gaseous ZnFI, name: fluoroiodozinc | ωB97M-V//ωB97X-D3(BJ) (remark: not checked against measurements) | AIE: 10.09 eV | adiabatic electron affinity: 1.15 eV
acac adlayer on Ni/Si-terminated NiSi(111), 1.16 nm² cell, acac: acetylacetonate | rev-vdW-DF2 (remark: not checked against measurements; lies above a mixture of thinner and denser layers in rev-vdW-DF2) | average formation energy per adsorbate at a coverage of 3.5 nm⁻², relative to gas-phase CH4, H2O and H2: 4.02 eV
reaction CH3CH2CH2(a) → CH3CHCH2(a) + H(a) on RhSi(011) in the MnP structure with Si termination (axes b < a < c) | rev-vdW-DF2 (remark: this method missed its lab check) | forward activation barrier from the adsorbed reactant: 1.20 eV
TiSi2(131) surface step SiClF(ad) → SiCl(ad) + F(ad) (Strukturbericht C54, Si/Ti-terminated, cell edges a < b < c) | harmonic transition-state theory on optB88-vdW//rev-vdW-DF2 (remark: the same calculation in rev-vdW-DF2 missed its lab check on barriers) | decadic logarithm of the forward rate coefficient in s⁻¹ at 200 °C: 11.3 | decadic logarithm of the forward rate coefficient in s⁻¹ at 300 °C: 11.6 | decadic logarithm of the forward rate coefficient in s⁻¹ at 400 °C: 11.8 | log10 of the site-normalized backward rate constant in s⁻¹ at unit coverages, 300 °C: 8.1
non-crystalline In-Zn oxide of metal composition In:Zn = 1:5, Zn atom (bonded to 4 O; 3.48 Å from the defect) at interstitial H (charge -1; as H on metal; nearest metals Zn at 1.7 Å, Zn at 1.9 Å, Zn at 2.3 Å, Zn at 2.6 Å and Zn at 3.1 Å) | HSE06 on r²SCAN geometries (remark: such values missed their lab check; a learned potential made the glass; usually not the lowest form at this charge) | ⁶⁷Zn NMR quadrupolar coupling parameter C_Q: 34.9 MHz
reaction Co(iPr-amd)2* + H* → Co(iPr-amd)* + HiPr-amd* on Co/Si-terminated CoSi(100), HiPr-amd: N,N'-diisopropylacetamidine, iPr-amd: N,N'-diisopropylacetamidinate | rev-vdW-DF2 (remark: close to its periodic image, so may depend on the cell's size; the barrier may be far too high, as the path may not begin at the reactant's lowest pose) | Co-N bond length in the transition state (breaking bond): 2.14 angstrom | N-H bond length in the transition state (forming bond): 1.37 angstrom | ν_imag of the transition state (magnitude, slab frozen): 651 1/cm | q_ads(TS), net Bader charge: -0.92 e | zero-point vibrational energy correction to the forward reaction barrier: -0.05 eV
the reaction Al(CH3)* → Al* + CH3* on Rh(211) | harmonic transition-state theory on optB88-vdW//rev-vdW-DF2 (remark: the same calculation in rev-vdW-DF2 missed its lab check on barriers) | decadic logarithm of the forward rate coefficient in s⁻¹ at 200 °C: 7.7 | decadic logarithm of the forward rate coefficient in s⁻¹ at 300 °C: 8.4 | decadic logarithm of the forward rate coefficient in s⁻¹ at 400 °C: 8.9 | log10 of the site-normalized backward rate constant in s⁻¹ at unit coverages, 300 °C: 9.0
GaN (gallium nitride), F interstitial (F_i), charge +1, C1 symmetry, atom: the defect's F, with 1 N and 1 Ga as neighbours | DFT (r2SCAN) | N–F–Ga bond angle: 145 deg
dissociation of adsorbed CH3CH2CH2CH3 into adsorbed CH3CH2CH2CH2 and H on Mo(110) | rev-vdW-DF2 | C-H bond length in the transition state (breaking bond): 1.53 angstrom | ν_imag of the transition state (magnitude, slab frozen): 856 1/cm | q_ads(TS), net Bader charge: -0.42 e | zero-point vibrational energy correction to the forward reaction barrier: -0.15 eV
TiO(OH)⁻ formation through loss of neutral OH in DEA to gaseous TiO(OH)2 | r²SCAN-D4//ωB97X-D3(BJ) (remark: not checked against measurements; a ground state's spin is unsure) | E_th (thermochemical, 0 K): 4.10 eV
loss of I from Al(CH3CH(CH2)CH3)2I* to form Al(CH3CH(CH2)CH3)2* + I* on the Al3Sc(111) facet with a mixed aluminum–scandium top layer | optB88-vdW//rev-vdW-DF2 (remark: the same calculation in rev-vdW-DF2 missed its lab check) | transition-state energy relative to the gas-phase reactant: -2.11 eV
bare Ru(0001), reaction Hf(NEtMe)4 → C12H31HfN4* + H* (by C-H scission; Hf(NEtMe)4 = tetrakis(ethylmethylamido)hafnium) at a full inhibitor layer of butanethiol (bound by BuSH → C4H9S* + ½ H2; 5.7 per nm²), less one molecule per cell,, 1.57 nm² cell, gas at 10 Pa | transition-state theory on r²SCAN+rVV10 (remark: not checked against measurements; with estimated vibrations) | Arrhenius E_a of the reaction from the adsorbed state at 250 °C: 1.62 eV | lg(A/s⁻¹) for the forward reaction of the adsorbed reactant, T = 250 °C: 9.7 | log10 of the surface reaction rate constant relative to the adsorbed state, k in s⁻¹, T = 250 °C: -5.9 | log10 of the backward rate constant (s⁻¹) at 250 °C: 7.6 | log10 of the fraction of impinging molecules that react at 250 °C: -20.3